DFT results

| crystal | symmetry | case | functional | remark | result |
|---|---|---|---|---|---|
| In2CTe(11-20) surface | R3m, no. 160 | slab thickness = 4.0 Å | PET-OMAD-S+D3(BJ) (machine-learned potential) | - | surface energy γ 0.73 J m-2 |
| cobalt monoboride | Pnma, no. 62 | - | DFT (PBE) | doubtful: the average over energy may be far from the value at the Fermi level itself, and can even change the other way | D(E) averaged from about 0.4 eV below to about 0.4 eV above E_F 0.312 states/eV per atom |
| rock-salt scandium mononitride | Fm-3m, no. 225 | V_Sc^{0} center, 32-atom simulation cell, Sc-rich chemical potentials | DFT-LDA | doubtful: it includes the strain energy of another functional's geometry | ΔE_f 10.09 eV |
| WZrSi | Ima2, no. 46 | - | PW91 | - | D(E) averaged from about 0.2 eV below to about 0.2 eV above E_F 0.547 states/eV per atom |
| ZnCdSe2(11-20) surface | P3m1, no. 156 | slab thickness = 6.3 Å | PET-OMAD-S (machine-learned potential) | - | surface energy γ 0.31 J m-2 |
| Sr4SSe3 | R-3m, no. 166 | Bi_S center, substituted fraction x = 1/4 | DFT (PBE) | - | cell parameter a 4.474 angstrom; c 43.23 angstrom; doped-site bond distance d_avg, averaged over the 6 nearest neighbours 3.252 angstrom; volume change per atom 2.757 % |
| NbTiSi4(110) surface | F222, no. 22 | slab thickness = 6.2 Å | DFT (PBE) | - | work function 4.18 eV |
| rock-salt LaAs | Fm-3m | Ca substituting for La, 12.5% Ca | PBE+D3(BJ) | - | D(E) averaged from about 0.4 eV below to about 0.4 eV above E_F 0.326 states/eV per atom |